| compound | space group | case | method | remark | result |
|---|---|---|---|---|---|
| Al2TeSe | - | nanosheet | PET-OMat-S (machine-learned potential) | without LO-TO splitting | highest-frequency Γ mode without LO–TO splitting 426 cm-1 |
| orthorhombic Al8Cu3Pt2Co3 | Pmm2 | +2.4% biaxial strain in the (001) plane | PBEsol | - | total magnetic moment per atom 0.05 μB per atom |
| SnGe3TeSe3 | Pm | - | r²SCAN | - | orientationally averaged effective hole mass (harmonic average) 0.396 m_0 |
| tetragonal SnTiPb2O6 | I4mm | +0.8% biaxial strain in the (001) plane | r²SCAN | - | relative change in the (001) interplanar spacing -0.736 % |